DFT results

Co4PtNi2Al (R-3m); PET-OMat-S (machine-learned potential); lowest Γ-point phonon frequency excluding acoustic modes (imaginary reported as negative) 83.69 cm^-1
rhombohedral Al2PAs (R3m), -1.5% uniaxial strain along [1-100], other dimensions held; GW (G0W0@PBE); calculated min. direct gap 2.901 eV
MgCdSe2 (P63mc); HSE06@PBE; calculated energy gap 2.1 eV
tetragonal ZrHfO4 (P-4m2), at 16 GPa; PBEsol; cell volume per atom 10 Å3/atom
ZnHgS2 (P3m1); optB88-vdW; lowest Γ-point phonon frequency excluding acoustic modes (imaginary reported as negative) 28.65 cm^-1
rhombohedral MoHfLi2O6 (R-3); TPSS (remark: doubtful: it includes the strain energy of another functional's geometry); enthalpy of formation -2.5 eV per atom
SrHfSb2Te2 (P4mm); r²SCAN (remark: without LO-TO splitting); maximum zone-center phonon frequency (no LO-TO splitting) 144 cm^-1
hexagonal Co2Fe (P-6m2), at 8 GPa; PBEsol (remark: doubtful); a-axis lattice constant 2.419 Å; lattice constant c 11.59 Å; mass density 9.822 g/cm^3; average nearest-neighbor distance 2.376 Å; distance from cobalt to the closest atom in its first coordination shell 2.363 Å; longest Co bond length in the first coordination shell 2.419 Å